Simulation summary

formula & system & functional & remark & result \\
\hline
gas-phase dissociative electron attachment e⁻ + PH2Me → PHMe + H⁻ & - & r2SCAN-D4//ωB97X-D3(BJ) & not checked against measurements & thermodynamic energy threshold E_thr at 0 K 2.60 eV \\
tetragonal (P42/nmc) ZrO2 with Ca on 3.12% of the cation sites and compensating vacancies on 1.56% of the O sites & clamped to the polar phase's (111) plane at 0% biaxial strain, in its own lowest orientation, one quasi-random Zr31CaO63 cell & LDA & the same calculation in r2SCAN+rVV10 missed its lab check & energy relative to the polar orthorhombic Pca2_1 film -1.6 meV per formula unit \\
bare Ru(0001) surface & C atom (in C2H3O; bonded to O and C, and to Ru of the surface) of reacted MeCHO (split into C2H3O (on Ru) and H (on Ru)), adsorbed at an areal density of 0.99/nm² & r2SCAN on r2SCAN+rVV10 geometries & other products may be lower & C Bader charge (ground state) 0.61 e; Q_Bader of C (final state, incl. core-hole charge) -0.26 e; screening electrons gained by the adsorbate with the core hole (Bader count, which overstates charge transfer) 1.08 \\
Al2O3 on InGa3Zn2O8 (both amorphous) & In atom (bonded to 5 O at 2.10 to 2.20 Å; 6.7 Å into the amorphous InGa3Zn2O8 from the interface) in a stack & HSE & one small model of the interface & q_IAO(In) in the ground state 1.27 e \\